[GGA-PBE] (101)-oriented PtCuAl₄ surface (P4/mmm), thickness t = 13.4 Å: work function = 4.18 eV
[GGA-PBE] L12 LaPd3 (Pm-3m), (111) surface, 9.6 Å film: work function = 3.45 eV
[GGA-PBEsol] (010)-oriented Nb₆AsP₅ surface (Imm2), thickness t = 10.1 Å: work function = 4.62 eV
[GGA-PBE] (010)-oriented Ti₂CuAl₃ surface (Cm), thickness t = 3.8 Å: work function = 3.97 eV
[GGA-PBEsol] (010)-oriented AuCuSn₈ surface (C222), thickness t = 6.1 Å: work function = 3.74 eV
[GGA-PBE] (010)-oriented Ta₂VC₃ surface (C2/c), thickness t = 4.6 Å: work function = 4.25 eV
[GGA-PBEsol] (10-10)-oriented MnNbC₂ surface (P6₃/mmc), thickness t = 9.8 Å (remark: doubtful): work function = 4.44 eV
[r²SCAN] Li (Im-3m), (110) surface, 12.1 Å film: work function = 3.25 eV; vs experimental value: Li (bcc, Im-3m): work function 2.9 eV (polycrystal, field emission)
[GGA-PBE] (100)-oriented PtCdPb surface (P4/nmm), thickness t = 11.8 Å: work function = 4.00 eV
[SCAN] (001)-oriented ε-FeSi surface (P2₁3), thickness t = 6.6 Å (remark: doubtful): work function = 4.65 eV
[WC] (100)-oriented FeB-type HfSi surface (Pnma), thickness t = 3.4 Å: work function = 3.23 eV
[vdW-DF] (11-20)-oriented Li₄MgHg₂Ge surface (R3m), thickness t = 4.6 Å: work function = 3.06 eV
[GGA-PBEsol] RuCoSi2 (P21), (001) surface, 9.1 Å film: work function = 4.57 eV
[DFT-LDA] (010)-oriented α-TiO surface, thickness t = 8.2 Å: work function = 3.07 eV; vs experimental value: TiO (phase not stated): work function 4.7 eV (photoemission spectroscopy)
[GGA-PBEsol] YSc2N3 (P-3m1), (10-10) surface, 8.5 Å film: work function = 3.65 eV
[GGA-PBE] (0001)-oriented hcp Rh surface, thickness t = 4.4 Å: work function = 5.15 eV; vs experimental value: Rh (Fm-3m): work function 4.65 eV